{"formula": "N vacancy near the Si3N4/polar-GaN interfaces", "case": "3.9 Å into the GaN from interface 1, the Ga face, (0001), of GaN against Si3N4, at a site bonded to 4 Ga, Fermi level at the VBM of GaN, against N2 molecules", "xc": "DFT-HSE06", "remark": "one site in one model; not checked against measurements", "formation energy for a defect charge of +3 [eV]": 0.10, "formation energy for a defect charge of +2 [eV]": 0.62, "formation energy for a defect charge of +1 [eV]": 1.03, "formation energy for a defect charge of 0 [eV]": 3.86, "formation energy for a defect charge of -1 [eV]": 6.96}
{"formula": "4H-silicon carbide", "sg": "No. 186", "case": "Er(Si), substitutional site 2a, coordination number 4 with C ligands, mean bond length at the site 1.88 Å", "xc": "DFT-HSE06", "remark": "not checked against measurements", "photoluminescence linewidth at 300 K for recombination of a conduction-band electron with the defect in charge state 0 [eV]": 0.48}
{"formula": "zinc blende GaN with Sc on 37.5% of the cation sites", "case": "stress-free, one quasi-random Ga30Sc18N48 cell", "xc": "r2SCAN+rVV10", "volume per cation site [Å^3]": 24.82}
{"formula": "bare W(110)", "case": "reaction MoCl5 → MoCl4* + Cl* at a full inhibitor layer of iodoethane (bound by EtI → C2H4* + I* + ½ H2; 2.7 per nm²), less one molecule per cell,, 1.48 nm² cell, gas at 10 Pa", "xc": "transition-state theory on rev-vdW-DF2//r2SCAN+rVV10", "remark": "not checked against measurements; an unconfirmed saddle; its electronic state is in doubt; the inhibitors move aside, over an unknown barrier; the product can fall back, so it assumes a further step that takes 1 s; the reference layer relaxed to a lower form; with estimated vibrations", "log10 of the net rate per site in s⁻¹ at 250 °C, ignoring competing reactions": -0.2, "log10 of the net rate per site in s⁻¹ at 400 °C, ignoring competing reactions": 0.0, "log10 of the net rate per site in s⁻¹ at 550 °C, ignoring competing reactions": 0.2}
{"formula": "the gas-phase dissociative electron attachment e⁻ + GeH3(tBu) → GeH2(tBu) + H⁻", "xc": "r2SCAN-D4//ωB97X-D3(BJ)", "remark": "not checked against measurements", "thermodynamic threshold (T = 0 K) [eV]": 2.79}
{"formula": "diamond cubic Si", "sg": "Fd-3m", "case": "Mo on Si's site, charge -1, spin 1/2, about D2d symmetry, nucleus: Si with 4 Si at 2.35 to 2.36 Å, 4.51 Å from the atom with the most spin, mean of 8 alike", "xc": "DFT-HSE06", "remark": "the isotropic part lacks core polarization", "isotropic hyperfine interaction with the ²⁹Si nucleus [MHz]": 1.51, "anisotropic HF interaction constant b for ²⁹Si (defined by A∥ = a + 2b) [MHz]": -0.18}
{"formula": "CH2 on Al/Ni-terminated NiAl(110) with 5.3 preadsorbed CH3 per nm²", "case": "simulation cell of 0.94 nm² in the surface plane", "xc": "rev-vdW-DF2", "d(C_ads–Al_surf), shortest [Å]": 2.00, "d(C_ads–Ni_surf), shortest [Å]": 2.06, "maximum C–H bond distance in the adsorbate [Å]": 1.11}
{"formula": "a-C:H with a hydrogen content of 36 at.% (simulation cell C96H54)", "case": "one CH4 molecule, diffusion bottleneck in a single cell, its center 1.52 Å from the closest atom of the guest-free glass, closest contact d(H···H) = 1.38 Å", "xc": "r2SCAN+rVV10", "remark": "not checked against measurements; the glass is a bond-switching model", "activation energy for permeation, from the gas phase to the top of the easiest path through the glass [eV]": 3.68, "diffusion barrier (highest point on the lowest-barrier path through the glass, relative to the lowest-energy site) [eV]": 4.07, "zero-point energy correction to the permeation barrier [eV]": 0.22}
{"formula": "gas-phase dissociative ionization e⁻ + SnH3(vinyl) → SnH3⁺ + C2H3 + 2 e⁻", "xc": "PBE0-D3(BJ)//ωB97X-D3(BJ)", "remark": "not checked against measurements", "thermodynamic threshold (T = 0 K) [eV]": 10.75}
{"formula": "amorphous 2:2:1 indium-gallium-zinc oxide", "case": "O atom (of a hydroxyl; neighbours Zn at 2.00 Å (which has 4 O), In at 2.18 Å (6 O); H at 0.976 Å; 0.98 Å from the defect) at interstitial H (charge +1; as a hydroxyl; nearest metals Zn at 2.4 Å, Zn at 2.4 Å, In at 2.7 Å, In at 3.4 Å and Ga at 3.5 Å), 1 eV broadening applied, energy calibrant: measured ZnO peak", "xc": "LAK with a full core hole on r2SCAN geometries", "remark": "such values missed their lab check; a learned potential made the glass", "O K-edge absorption threshold (taken at a cross-section of 0.25 Mb) [eV]": 533.13, "intensity-weighted mean energy of the O K-edge absorption (528–548 eV) [eV]": 538.94, "X-ray absorption peak energy E_p (O K edge, 1st of 3 peaks) [eV]": 535.6, "position of the 2nd of 3 oxygen K-edge absorption peaks [eV]": 538.2, "O K-edge XANES peak position (peak 3 of 3) [eV]": 542.2}
{"formula": "HCOOH adsorbed on Mo(110) with an Cl precoverage of 8.9 nm⁻²", "case": "simulation cell of 1.12 nm² in the surface plane", "xc": "rev-vdW-DF2", "Bader net charge Q_ads [e]": -0.02, "Δφ on adsorption [eV]": -0.15, "highest harmonic wavenumber of the adsorbate [cm⁻¹]": 3474}
{"formula": "5-atom Pt cluster on TiN(111) terminated by a complete NH layer at the positions of the next N layer", "case": "adsorbed without reacting with the surface", "xc": "DFT-PBEsol", "remark": "the same calculation in r2SCAN+rVV10 missed its lab check; a lower flat form between the capping groups may have been missed; a larger cell may hold a lower, longer shape; rests on an intact structure that is metastable against reacting with the surface; an idealized termination", "energy of the heaped or upright form less the flat-lying form [eV]": -1.59}
{"formula": "gas-phase dissociative ionization e⁻ + MgMeCl → MgMe + Cl⁺ + 2 e⁻", "xc": "B2GP-PLYP-D3(BJ)//ωB97X-D3(BJ)", "remark": "not checked against measurements", "thermodynamic threshold (T = 0 K) [eV]": 17.73}
{"formula": "trisilylamine adsorbed on bare β-Ga2O3(010)", "case": "coverage 0.73 per nm², reacted: split into Si3NH8 (on Ga and O) and H (on Ga), 1 Si-H bond opened", "xc": "RPBE-D3//r2SCAN+rVV10", "remark": "not checked against measurements; the surface is metastable, as it has a lower form; other products may be lower", "ΔE_ads, reactive, from the gas phase (exothermic < 0) [eV]": -2.94}
{"formula": "beta-silicon nitride", "case": "Sn(Si), μ_tot(q = -1) = 1 μB, μ_tot(q = -2) = 0 μB", "xc": "HISS", "remark": "one charge is never the lowest (negative U); it has rearranged away from the named sites; this method missed its lab check", "E(1-/2-) - E_VBM [eV]": 4.01, "E_CBM - E(1-/2-) [eV]": 2.61}
{"formula": "clean Si(001)-(2×1) with one subsurface Ge atom just below the reaction site", "case": "reaction AsH3(g) → AsH2* + H* (dissociative adsorption) at the two atoms of one dimer (bare Si and bare Si), 2.36 nm² slab cell", "xc": "r2SCAN+rVV10", "d(As-Si) of the new bond, product [Å]": 2.38, "d(H-Si) of the new bond, product [Å]": 1.49}
{"formula": "B3 aluminum arsenide", "case": "In(Al), with 1 × 10²⁰ cm⁻³ of charge-neutral defects", "xc": "HSE06 (partly with r2SCAN force constants) + T-matrix and Boltzmann transport", "remark": "the same calculation in r2SCAN missed its lab check", "κ_ph at T = 200 K [W/m·K]": 54.2, "κ_ph at T = 400 K [W/m·K]": 31.6, "κ_ph at T = 600 K [W/m·K]": 22.5}
{"formula": "wurtzite zinc oxide", "sg": "No. 186", "case": "V(Zn)-Mg(Zn), charge +1, spin 3/2, about Cs symmetry, nucleus: Zn with 4 O at 1.94 to 2.00 Å, 2.0 Å from the atom with the most spin, mean of 2 alike, the lower in isotropic coupling's size of 2 such", "xc": "PBEsol on HSE06 geometries", "remark": "the isotropic part lacks core polarization", "a_iso(⁶⁷Zn) [MHz]": -5.52, "⁶⁷Zn dipolar hyperfine coupling T (A∥ = a_iso + 2T) [MHz]": -0.55}
{"formula": "the gas-phase reaction SbI3 + HF → SbFI2 + HI", "xc": "CCSD(T)//PBE0-D3(BJ)", "remark": "not checked against measurements", "enthalpy of reaction at 298 K [kJ/mol]": 46.5}
{"formula": "gas-phase dissociative electron attachment e⁻ + n-C4F9 → CF3CF2CF2CF + F⁻", "case": "parent molecule: nonafluorobutyl radical", "xc": "B2GP-PLYP-D3(BJ)//ωB97X-D3(BJ)", "remark": "not checked against measurements", "thermodynamic threshold (T = 0 K) [eV]": 1.43}
{"formula": "wz-CoO(0001) with 5.7 bridging OH nm⁻², as a model of the native oxide on cobalt", "case": "reaction [C2H3O2]* + MoCl5 → Cl* + [C2H3O2]MoCl4* at a full inhibitor layer of acetic acid (bound by AcOH + OH* → C2H3O2* + H2O; 5.7 per nm²), lateral cell area: 1.40 nm²", "xc": "r2SCAN+rVV10", "remark": "not checked against measurements; from a constrained structure, not a true saddle; its electronic state is in doubt", "ΔE‡ relative to the separated reactants [eV]": -0.64}
{"formula": "H-passivated Ge(100)-(2×1), each dimer atom bonded to one H", "case": "reaction Ge-H* + MoO2Cl2 → Ge-Cl* + MoHO2Cl (ligand's swap with surface hydrogen), 1.28 nm² slab cell", "xc": "r2SCAN+rVV10", "ΔE_ZPE of the intrinsic activation barrier (adsorbed state → TS) [eV]": -0.02, "ZPE correction to the apparent activation barrier, measured from the separated reactants [eV]": 0.00, "zero-point energy correction to the adsorption energy before reaction [eV]": 0.02, "zero-point energy correction to the reaction energy from the separated reactants to the separated products [eV]": -0.02}
{"formula": "CH2C(CH)OH adsorbate on Rh(111)", "xc": "r2SCAN+rVV10//rev-vdW-DF2", "remark": "the same calculation in rev-vdW-DF2 missed its lab check; the slab's lower magnetic state isn't used", "formation energy relative to CH4(g), H2O(g) and H2(g) [eV]": 2.89}
{"formula": "borophosphosilicate glass with three B and two P to 14 Si (modelled as Si28B6P4O75)", "case": "reaction Si-O + H2 → Si-H + H-O of one molecule with one Si-O bond, at one 1.61 Å bond picked for a low transition state, with the attacked Si bonded to 4 O, and the leaving O to 2 Si at an angle of 149° to the bond", "xc": "r2SCAN on r2SCAN+rVV10 geometries", "remark": "barely checked against measurements; the glass is a bond-switching model; other bonds change too; probably about 0.2 eV too low, to judge by coupled cluster on molecules", "transition-state energy relative to the gas-phase molecule and pristine glass [eV]": 1.83, "E_a (from the molecule's lowest state next to the bond) [eV]": 1.61}
{"formula": "gaseous TaCl3Br⁻", "case": "triplet, anion of: bromotrichlorotantalum", "xc": "ωB97X-D3(BJ)", "remark": "a ground state's spin is unsure", "Hirshfeld partial charge on tantalum [e]": 0.29, "net charge on each Cl atom from Hirshfeld population analysis [e]": -0.32, "Hirshfeld partial charge on bromine [e]": -0.33, "net Hirshfeld spin population at the Ta site": 1.57, "Hirshfeld spin density on each chlorine atom": 0.10, "net Hirshfeld spin population at the Br site": 0.11}
{"formula": "clean (0001) surface of ruthenium", "case": "reaction Ru(tmm)(CO)3 → C7H5O3Ru* + H* (by C-H scission; Ru(tmm)(CO)3 = tricarbonyl(trimethylenemethane)ruthenium) at a full inhibitor layer of iodoethane (bound by EtI → C2H4* + I* + ½ H2; 2.5 per nm²), lateral cell area: 1.57 nm²", "xc": "r2SCAN+rVV10", "remark": "not checked against measurements; an unconfirmed saddle", "ΔE‡ relative to the separated reactants [eV]": 0.64, "barrier height measured from the adsorbed state [eV]": 1.33, "increase in TS energy caused by the inhibitor, relative to the uninhibited surface, each at its best site [eV]": 4.27}
{"formula": "gas-phase dissociation Ni(vtms)(CO)2⁻ → Ni(CO)2⁻ + SiMe3(vinyl)", "case": "vtms: vinyltrimethylsilane", "xc": "ωB97M-V//ωB97X-D3(BJ)", "remark": "not checked against measurements; the double hybrid and the other functionals disagree", "dissociation energy (T = 0 K) [eV]": 1.39}
{"formula": "SiH3CH3 adsorbed on Ru/Si-terminated CsCl-type RuSi(110)", "xc": "optB88-vdW//rev-vdW-DF2", "remark": "the same calculation in rev-vdW-DF2 missed its lab check", "adsorption energy E_ads (negative = bound) [eV]": -1.47, "formation energy relative to CH4(g), SiH4(g) and H2(g) [eV]": -1.22}
{"formula": "an isolated pair of neutral Mo atoms", "case": "lowest electronic state found, classical scattering by the repulsive part of the potential, Mo striking Mo at rest, by laboratory energy", "xc": "scalar-relativistic r2SCAN", "remark": "not checked against measurements", "S_n(E = 200 eV) [eV Å²]": 435, "S_n(E = 600 eV) [eV Å²]": 888, "S_n(E = 2000 eV) [eV Å²]": 1740, "S_n(E = 6000 eV) [eV Å²]": 2750}
{"formula": "Y in place of Hf at the 180° domain wall on (100) in polar orthorhombic (Pca21) HfO2", "case": "with the tetragonal pattern kept and the polar layers in register, charge -1, defect at (0.5, 0, 0.5) of the non-polar parent's cell, one defect per 51 Å² of wall, wall moving with oxygen staying in its cation tetrahedron", "xc": "r2SCAN+rVV10", "remark": "not checked against measurements; the fixed cell favours places midway through a step; depends on the cell's width; uncorrected for its images' field, which can attract the wall", "activation energy of the single wall step that crosses the defect, taken in the easier direction [eV]": 0.239, "barrier to the wall stepping through the defect in the less favorable direction [eV]": 0.242, "overall barrier to wall passage through the defect, lower-barrier direction [eV]": 0.351, "overall activation energy for the domain wall to cross the defect, harder direction [eV]": 0.354}
{"formula": "HfO2", "sg": "Pca21", "case": "Mg migration by the interstitial mechanism, path: the lowest for long-range travel along one line, charge +2", "xc": "DFT-r2SCAN", "remark": "not checked against measurements", "lowest principal value of the migration dipole tensor, P_saddle − ⟨P_ground⟩ with the ground state averaged over its orientations (positive when it dilates the lattice) [eV]": -15.4, "ΔP_2 (ΔP_1 ≤ ΔP_2 ≤ ΔP_3), principal values of the saddle-point elastic dipole minus the orientation-averaged ground-state dipole, positive = expansive [eV]": -3.1, "maximum eigenvalue of the elastic dipole difference P_saddle − ⟨P_gs⟩, with ⟨ ⟩ the average over orientations (positive = expansive) [eV]": 11.1}
{"formula": "bilayer 3R-MoS2 with stacking sequence AbA-BcB from bottom to top", "case": "site letters run upward, cations lowercase and anions uppercase, doped between two symmetric gate electrodes, Fermi statistics at 300 K, nuclei fixed", "xc": "rev-vdW-DF2 with spin-orbit coupling", "remark": "not checked against measurements", "carrier fraction in layer 1 (counted from the bottom) at 0.3×10¹³ cm⁻² electron doping": 0.64, "carrier fraction in layer 2 (counted from the bottom) at 0.3×10¹³ cm⁻² electron doping": 0.36, "carrier fraction in layer 1 (counted from the bottom) at 1×10¹³ cm⁻² electron doping": 0.62, "carrier fraction in layer 2 (counted from the bottom) at 1×10¹³ cm⁻² electron doping": 0.38, "carrier fraction in layer 1 (counted from the bottom) at 3×10¹³ cm⁻² electron doping": 0.58, "carrier fraction in layer 2 (counted from the bottom) at 3×10¹³ cm⁻² electron doping": 0.42}